Compound & System & Theory & Charge-state +1 formation energy (EF at the VB maximum) [eV] & Charge-state -1 formation energy (EF at the VB maximum) [eV] \\
\hline
low-temperature Ag7PS6 argyrodite & H_i, in the growth environment that most promotes this defect & r2SCAN with HSE06 band edges & -0.13 & 2.83 \\